ZrNiGe (F$\bar{4}$3m, no. 216), cell parameters taken from TiNiGe
functional: GGA-PBE
magnetic moment per atom: 0.00 Bohr magnetons per atom

ScNi2Sn (Fm-3m), on the lattice of ScPd2Sn
functional: LDA
magnetic moment per atom: 0.00 Bohr magnetons per atom

V$_{3}$Co (Pm$\bar{3}$n, no. 223), cell parameters taken from V$_{3}$Ir
functional: r²SCAN
magnetic moment per atom: 0.03 Bohr magnetons per atom

TaVCN (P3m1, no. 156), cell parameters taken from TaNbCN
functional: GGA-PBEsol
magnetic moment per atom: 0.22 Bohr magnetons per atom

HfNi$_{2}$Ga (Fm$\bar{3}$m, no. 225), cell parameters taken from TaNi$_{2}$Ga
functional: r²SCAN
magnetic moment per atom: 0.00 Bohr magnetons per atom

TiCu (Pmma, no. 51)
functional: LDA
magnetic moment per atom: 0.00 Bohr magnetons per atom

TiBr$_{2}$ (Fm$\bar{3}$m, no. 225)
functional: GGA-PBEsol
magnetic moment per atom: 0.67 Bohr magnetons per atom

VSe (P6$_{3}$/mmc, no. 194)
functional: r²SCAN
remark: not the ground state
magnetic moment per atom: 1.50 Bohr magnetons per atom

NiRuCu$_{2}$ (I4/mmm, no. 139), cell parameters taken from NiAgCu$_{2}$
functional: GGA-PBE
magnetic moment per atom: 0.55 Bohr magnetons per atom

VCd$_{3}$ (I4/mmm, no. 139)
functional: GGA-PBEsol
magnetic moment per atom: 0.81 Bohr magnetons per atom

LiNi$_{2}$Si (Fm$\bar{3}$m, no. 225), cell parameters taken from LiCu$_{2}$Si
functional: GGA-PBEsol
magnetic moment per atom: 0.00 Bohr magnetons per atom

AgRh (P4/mmm)
functional: GGA-PBEsol
magnetic moment per atom: 0.30 Bohr magnetons per atom

TiCl$_{2}$ (Fm$\bar{3}$m, no. 225)
functional: HSE
magnetic moment per atom: 0.67 Bohr magnetons per atom

Ti2CuGa (I4/mmm), on the lattice of Ti2CuAl
functional: GGA-PBE
magnetic moment per atom: 0.19 Bohr magnetons per atom

Ni$_{3}$Ge (Pm$\bar{3}$m, no. 221), cell parameters taken from Ni$_{3}$Sn
functional: r²SCAN
magnetic moment per atom: 0.04 Bohr magnetons per atom

Fe$_{3}$Ag (Pm$\bar{3}$m, no. 221)
functional: PW91
magnetic moment per atom: 1.87 Bohr magnetons per atom